VFeBi intermetallic [F-43m] | r2SCAN | hole conductivity effective mass (directional harmonic mean): 1.064 m0
Zr5C2N3 [R-3m], +1.5% biaxial strain parallel to (0001) | r2SCAN | strain perpendicular to the (0001) plane: -0.876 %
Na2ScBiSb [P4/nmm], at 1.5 GPa | PBEsol | V/N: 28.5 Å³ per atom
LiAgAuSn [F-43m] | PBEsol | lowest zone-center optical phonon frequency (negative if imaginary): 102.4 cm^-1